trigonal RaSb2O6(11-20) surface [P-31m] (8.0 Å film) was studied in HSEsol, where its calculated band gap equals 3.90 eV. monoclinic HgZn2S3(1 1 0) surface [P21] (3.8 Å film) was studied in r2SCAN, where its conduction band minimum below the vacuum level equals 3.57 eV. Within HISS, hexagonal Zr2PdAl3 [P63/mmc] is found to have a density of states within about 0.4 eV of the Fermi energy of 0.627 states/eV per atom. tetragonal AgIn2Sn2(1 1 0) surface [I4mm] (11.5 Å film) was studied in LDA (remark: doubtful: it includes the strain energy of another functional's geometry), where its E_surf equals 0.55 J m-2. Within PBEsol, the (11-20) surface of HgGeS [P3m1] (8.9 Å film) is found to have a calculated minimum direct band gap of 0.935 eV. Indium incorporated on the aluminum sublattice (In_Al) (next to 6 Al, 3 Co, 2 Ni and 3 Rh) in trigonal RhCoNiAl3 [P3m1] (16.7% In) was studied in PBEsol (remark: doubtful), where its total spin moment ms of the cell equals 1.182 μ_B. Within HSE06, monoclinic Pb3SeTe2(0 1 0) surface [C2/c] (20.2 Å film) is found to have a calculated band gap of 0.94 eV. rhombohedral CaPdCuZn(11-20) surface [R3m] (8.5 Å film) was studied in HSE06, where its density of states within about 0.2 eV of the Fermi energy equals 0.398 states/eV per atom. orthorhombic KLi2As [Pmmn] was studied in MACE-MPA-0 (machine-learned potential), where its formation energy equals -0.59 eV per atom. rhombohedral Ti2InN [R-3m] was studied in LDA, where its density of states within about 0.4 eV of the Fermi energy equals 0.579 states/eV per atom. Within v2-sregTM, a (110) thin film of ScPt2In (about 7 Å thick, with Cd for the outermost In) is found to have a density of states within about 0.2 eV of the Fermi energy of 0.353 states/eV per atom. Within r2SCAN+rVV10, tetragonal Cs2NiCl5 [I4mm] is found to have a me* of 3.02 m_e. Within r2SCAN, a neutral vacant platinum site (Va_Pt) (next to 2 Mo, 6 Ni and 4 Pt) in orthorhombic MoPt6Ni5 [Cmmm] (36-atom cell, from the pure elements) is found to have a defect formation energy of 1.62 eV. When undoped Zr3N4 (cubic (c-Zr3N4), I-43d) is measured, the band gap is 1.6 eV. Within LDA, copper incorporated on the zirconium sublattice (Cu_Zr) in c-Zr3N4 (16.7% Cu) is found to have a calculated widest gap in the density of states around EF of 0.707 eV and a calculated E_gap (HOMO-LUMO) of 0.000 eV. monoclinic Ba6SeS4 [C2/m] was studied in r2SCAN, where its ρ_calc equals 4.210 g/cc, its nearest-neighbor distance averaged over all atoms equals 3.203 angstrom, its unit-cell edge length a equals 7.913 angstrom, its cell length b equals 13.76 angstrom, its lattice constant c equals 7.914 angstrom and its angle β between the conventional lattice vectors a and c equals 109.3 °. Within r2SCAN, a neutral indium antisite on the phosphorus site (In_P) (site 3 of 7) in rhombohedral InGa4Al2P7 [R3m] (42-atom cell) is found to have a mean outward displacement of first-shell atoms from the defect site of 0.212 angstrom and a maximum displacement of a host atom from its unrelaxed position of 0.227 angstrom. Within PBEsol, monoclinic Sc2Fe2CSn2(0 1 0) surface [C2/m] (6.7 Å film) is found to have a vacuum work function of 3.91 eV. tetragonal TaVMnOs [I4/mmm] was studied in MS-PBEl, where its density of states within about 0.4 eV of the Fermi energy equals 0.820 states/eV per atom. Within HSE06, cubic HfZrRuRh(1 1 0) surface [F-43m] (6.9 Å film) is found to have a vacuum work function of 4.25 eV. Aluminum incorporated on the tin sublattice (Al_Sn) in trigonal Au3In4Sn2 [P-3m1] (1 in 8) was studied in r2SCAN, where its unit-cell edge length a equals 4.701 angstrom, its lattice constant c equals 11.24 angstrom, its average distance from the dopant site to its 4 nearest neighbors equals 2.682 angstrom and its ΔV_atom/V_atom equals -1.289 %. The (110) surface of La2ScAg [P4mm] (15.1 Å film) was studied in HSE06, where its vacuum work function equals 2.93 eV. Within HISS, a neutral vacant copper site (Va_Cu) (site 1 of 4) in monoclinic RhPt2Cu8 [C2/m] (33-atom cell) is found to have a density of states within about 0.4 eV of the Fermi energy of 0.237 states/eV per atom. CaNi2Cu4 [I4/mmm] was studied in vdW-DF-cx, where its density of states within about 0.2 eV of the Fermi energy equals 0.579 states/eV per atom. LaCoNiP2 [I-4m2] was studied in HSE06, where its density of states within about 0.2 eV of the Fermi energy equals 0.367 states/eV per atom, its spin polarization ratio near the Fermi energy equals -9.82 % and its highest spin magnetic moment among all atomic sites equals 1.592 μ_B.